Simulation summary

r2SCAN+rVV10 predicts that BaWS4 (space group I41/a) has an E_above_hull of 102 meV per atom, an energy of cohesion of 5.03 eV per atom, a density ρ of 4.42 g/cm^3 and a formation energy per atom including spin-orbit coupling of -1.195 eV per atom.
r2SCAN meta-GGA predicts that AgBS2 (space group R3c) has a linear pressure coefficient of Eg of 25.5 meV/GPa, a theoretical volume deformation potential of the band gap aV of -0.69 eV, a theoretical slope of the minimum direct gap vs. ln(V/V0) of 0.01 eV and a bulk modulus of 27.1 GPa.
r2SCAN meta-GGA gives Sc2Cu2In (space group P4/mbm) (remark: metallic, and in good metals electrons carry most of the heat) a K/μ of 1.89, a longitudinal sound velocity of 5.09 km s⁻¹, a shear sound velocity of 2.84 km s⁻¹, a mean sound speed of 3.16 km s⁻¹, a Debye temperature θD of 360 K and a κph,min of 0.88 W/mK.
r2SCAN meta-GGA gives Hf4Ni2SbAs (space group Pm) a 5d orbital population per Hf atom (occupied states) of 3.1, an occupied Hf 5d band center relative to the Fermi level of -2.35 eV, a 3d orbital population per Ni atom (occupied states) of 8.8, an occupied Ni 3d band center relative to the Fermi level of -2.45 eV, a 5s orbital population per Sb atom (occupied states) of 1.4 and an occupied Sb 5s band center relative to the Fermi level of -10.70 eV.
r2SCAN meta-GGA predicts that HoNiGe3 (space group Cmmm) has a Ho 5d projected DOS at the Fermi level (states/eV per Ho atom) of 0.41, a Ni 3d projected DOS at the Fermi level (states/eV per Ni atom) of 0.28, a Ge 4s projected DOS at the Fermi level (states/eV per Ge atom) of 0.022 and a Ge 4p projected DOS at the Fermi level (states/eV per Ge atom) of 0.14.
r2SCAN meta-GGA gives Co2CrTe6 (space group R3) a bulk modulus K of 56 GPa.
r2SCAN+rVV10 predicts that Sr4BiSbO (space group I4mm) has a bulk modulus K of 42 GPa.
r2SCAN+rVV10 shifted to the HSE06 gap gives CdSe6Br2 (space group C2/m) a theoretical excess of the optical onset over the energy gap of 0.15 eV, a direct absorption onset at α = 10 μm⁻¹ of 2.69 eV, a direct-transition absorption coefficient α(589 nm) of 0.00 per μm and a theoretical maximum power conversion efficiency of a 0.5 μm thick solar cell from direct absorption of 15.8 %.
r2SCAN meta-GGA predicts that Sr2ZnSn3 (space group Cm) has an average Bader charge of Sr of 1.38 e, an average Bader charge of Zn of -0.33 e and an average Bader charge of Sn of -0.81 e.
r2SCAN+rVV10 shifted to the HSE06 gap predicts that AuSH (space group Aem2) has a n(0) of 2.49, an optical permittivity ε_opt of 6.20, an optical constant n at 589 nm of 2.69, a Δn (long-wavelength limit) of 0.335, a birefringence (λ = 589 nm) of 0.547 and a direct absorption onset at α = 1 μm⁻¹ of 2.60 eV.
r2SCAN+SOC predicts that C7H7AgO3S (space group P21/c) has a r2SCAN+SOC band gap of 3.39 eV.
r2SCAN+SOC predicts that FrBiSe2 (space group R-3m) has an energy separation of the spin-split valence bands of 0.00 meV, a valence-band spin-splitting coefficient α of 0.00 eV Å, a conduction band spin-splitting energy of 0.00 meV and a SOC-induced spin-splitting parameter α (conduction band) of 0.00 eV Å.
r2SCAN meta-GGA gives BaAg (space group Cmcm) a bandwidth of hyperbolic dispersion of 0.00 eV and an average interband contribution to Im(ε) in the 800–2500 nm range of 23.
r2SCAN meta-GGA gives Sc3Ni4Zn2 (space group C2/m) a single-crystal elastic constant C46 of 13.1 GPa.
r2SCAN meta-GGA gives Ba8Mn3N8 (space group C2/m) a mean atomic volume of 22.6 Å3/atom.
r2SCAN meta-GGA predicts that Eu2BN2Cl (space group R-3m) has a free-carrier plasma frequency of 0.25 eV, a Fermi-surface rms average of vF of 1.34 ×10⁵ m/s, a lowest plasma frequency ωp of 0.22 eV, a maximum plasma energy ħω_p of 0.26 eV and a transport spin polarization of 100 %.